Task: estimate the RPBE+D3 result for CuAu-ordered GaAlAs2 in P-4m2 (+2% uniaxial strain along [001]).
Answer: volume per atom 23.6 Å³ per atom

Q: What does SevenNet-l3i5 (machine-learned potential) give for MnZnOS in P3m1 (-0.75% uniaxial strain along [0001])?
A: The strain energy E_s is 0.187 meV/atom and the uniaxial stress (+ tensile, − compressive) is -0.471 GPa.

Q: What does PBE+D2 give for MgCdS2 in P3m1 (+0.5% uniaxial strain along [1-100])?
A: The theoretical direct gap E_g,dir is 1.901 eV.

Task: estimate the r²SCAN+rVV10 result for monoclinic Pt₂Pd₂GeSi in Cm.
Answer: formation enthalpy -0.56 eV/atom